Simulation summary

| crystal | case | theory | remark | quadrupole coupling C_Q of ¹⁷O [MHz] | field-gradient asymmetry η |
|---|---|---|---|---|---|
| melt-quenched amorphous InGaZnO4 (quench rate 3 K/ps) | O atom (bonded to 2 In, 1 Ga and 1 Zn; 3.11 Å from the defect) at interstitial H (charge -1; as H on metal; nearest metals Zn at 1.8 Å, In at 1.9 Å, Zn at 2.5 Å, In at 3.4 Å and Zn at 3.5 Å) | r2SCAN | such values missed their lab check; a learned potential made the glass; usually not the lowest form at this charge; includes a lasting rearrangement of the glass | -1.10 | 0.81 |